Simulation summary

crystal	space group	functional	modulus of rigidity [GPa]	modulus of elasticity in tension [GPa]
EuOs₂P₂	I4/mmm	r²SCAN	60	149
Ca₃Mg₂Ni₁₃	R-3m	r²SCAN	60	154
Dy3Er2S6	C2/m	r²SCAN	53	130
Y₇Al₂₄MoO₄₈	C2	r²SCAN	89	227
PrCrTeO₆	P-31c	r2SCAN+rVV10	67	177
chalcopyrite lithium indium diselenide	I-42d	r2SCAN+rVV10	15	39
MgNb₃O₈	Cm	r²SCAN	50	134
Heusler Rh₂MnSn	-	r²SCAN	69	185